Simulation summary

r2SCAN predicts that LaCmAu2 (space group Pmn21) has a volume of 26.3 Å³ per atom.

r2SCAN+rVV10 predicts that AlMoO₃(PO₄) (space group R3̄m, rhombohedral) has a volume of 12.4 Å³ per atom.

r2SCAN gives Ti₃BC₂ (space group Cmcm, orthorhombic) a volume of 10.4 Å³ per atom.

r2SCAN+rVV10 predicts that CuSb (space group P6₃/mmc, hexagonal) has a volume of 19.0 Å³ per atom.

r2SCAN predicts that KTmAgO₂ (space group P2₁/m, monoclinic) has a volume of 16.1 Å³ per atom.

r2SCAN gives Zr3Cu5 (space group Cmce) (no spin) a volume of 16.0 Å³ per atom.

r2SCAN+rVV10 gives GaNbSbO5 (space group P-1) a volume of 12.4 Å³ per atom.

r2SCAN+U predicts that Mg₅VO₆ (space group P4/mmm, tetragonal) has a volume of 9.5 Å³ per atom.

r2SCAN gives VCu₂Zn (space group P4/m, tetragonal) a volume of 12.6 Å³ per atom.

r2SCAN gives Ti₄O₃N₂ (space group Immm, orthorhombic) a volume of 10.5 Å³ per atom.

r2SCAN predicts that Hf₄Mo₄N₃ (space group P4/mmm, tetragonal) has a volume of 14.0 Å³ per atom.

r2SCAN+rVV10 gives Bi₂Sn₂O₅ (space group P2₁, monoclinic) a volume of 16.4 Å³ per atom.